Computed values

| Crystal | Space group | Functional | Interband ε2 averaged over 800–2500 nm |
|---|---|---|---|
| Zr3CoRu2 | No. 123 | DFT (r2SCAN) | 26 |